Computed values

| Formula | Symmetry | System | Theory | Remark | Result |
|---|---|---|---|---|---|
| zinc-blende SiGe | F-43m | interstitial H next to interstitial H, an ordered alloy, charge 0, C2v symmetry, local vibrational mode: the highest of 4, mainly a stretch of H-H | PBEsol at r2SCAN's lattice | - | harmonic frequency calculated in the 64-atom host supercell with one k-point 3533 1/cm |
| antipolar orthorhombic (Pbca) HfO2 with Si on 12.5% of the cation sites, with the dopants clustered on neighbouring sites | - | stress-free, Hf28Si4O64 cell | r2SCAN+rVV10 | not checked against measurements | shortest lattice parameter of the pseudocubic cell 4.961 angstrom; pseudocubic lattice parameter bpc, with apc ≤ bpc ≤ cpc 5.011 angstrom; longest edge of the pseudocubic cell 5.175 angstrom |
| zinc-blende ZnS(110), with one H2S for each top Zn, a third of them split into SH and H | - | reaction S-H* + SiMe3(NMe2) → S-SiMe3* + HNMe2 (first ligand exchange), 1.22 nm² cell | r2SCAN+rVV10 | the reference surface relaxed to a lower form; the saddle covers only a later part of the step | ZPE(TS) − ZPE(initial state of the path) -0.01 eV; zero-point energy correction to the transition-state energy relative to the separated reactants 0.09 eV |
| polar orthorhombic (Pca21) ZrO2 with Al on 6.25% of the cation sites and compensating vacancies on 1.56% of the O sites | - | (111) film at +2% biaxial strain, one quasi-random Zr30Al2O63 cell | r2SCAN+rVV10 | not checked against measurements; the polar phase is strongly distorted | unit-cell dimension a 5.304 angstrom; lattice parameter b 5.076 angstrom; c-axis lattice constant 5.087 angstrom |